Calculated properties

Fe2SeTe (P-6m2) by MACE-MPA-0 (machine-learned potential) -> volume 17 Å^3/atom
Sc2BiTiO6 (R3, No. 146) by CHGNet 0.3.0 (machine-learned potential) -> volume 13 Å^3/atom
ordered Ga0.5In0.5N (P3m1, No. 156), under 0.5 GPa by PET-OMat-S (machine-learned potential) -> volume 14 Å^3/atom
VGaO4 (Cmmm, No. 65) by vdW-DF-C09 -> volume 10 Å^3/atom
ordered Ge2.5Si0.5N4 (Pm, No. 6) by DFT (PBE) -> volume 12 Å^3/atom
LaIr3 (R-3m), +1.6% biaxial strain in the (0001) plane by PET-MAD-S 1.6 (machine-learned potential) -> volume 19 Å^3/atom
Sn7Si (P-43m) by DFT (PBE) -> volume 34 Å^3/atom
B2 AlCo by DFT (PBE) -> volume 12 Å^3/atom